Task: estimate the PBEsol result for tetragonal Cu₂InO₄ [I4₁/a, No. 88].
Answer: density of states within about 0.4 eV of the Fermi level 0.463 states/eV per atom, spin polarisation near the Fermi level 9.24 % and largest spin moment on one atom 0.088 μB

Task: estimate the optPBE-vdW result for orthorhombic Cu₃Rh₆SiSn₂ [Immm, No. 71].
Answer: density of states within about 0.4 eV of the Fermi level 0.521 states/eV per atom and energy of mixing from Rh2CuSi and Rh2CuSn in the Fm-3m structure -1.141 meV/atom